{"compound": "BeMgO2", "space_group": "P3m1", "system": "(11-20) surface, 4.5 Å film", "method": "LDA", "calculated band gap [eV]": 3.29}
{"compound": "AuAg", "space_group": "R-3m", "system": "(11-20) surface, 7.3 Å film", "method": "PBE", "electronic density of states near the Fermi level (within about 0.2 eV) [states/eV per atom]": 0.314}
{"compound": "TiVO4", "space_group": "P1, triclinic", "system": "neutral vanadium vacancy (Vac_{V}), relative to the pure elements, supercell of 36 atoms", "method": "PBEsol", "defect formation enthalpy ΔHf [eV]": 5.01}
{"compound": "In2GaAl2As5", "space_group": "R3m", "method": "MACE-MPA-0 (machine-learned potential)", "frequency of the lowest Γ-point optical mode (negative values denote imaginary frequencies) [1/cm]": 34.56}
{"compound": "insoluble anhydrite (anhydrous calcium sulfate)", "system": "neutral S vacancy (V_{S}), relative to the pure elements, supercell of 36 atoms", "method": "PBEsol", "defect formation enthalpy ΔHf [eV]": 13.95}
{"compound": "Ca2SbCl", "space_group": "P3m1", "system": "(11-20) surface, 9.2 Å film", "method": "PBE", "conduction band minimum below the vacuum level [eV]": 2.70}
{"compound": "ZrNiAl", "space_group": "P-62m", "system": "(10-10) surface, 11.9 Å film", "method": "r²SCAN", "remark": "doubtful: it includes the strain energy of another functional's geometry", "surface energy σ [J m⁻²]": 2.27}
{"compound": "TiMoS2Se2", "space_group": "P-6m2", "method": "PBEsol", "electronic density of states near the Fermi level (within about 0.4 eV) [states/eV per atom]": 0.366}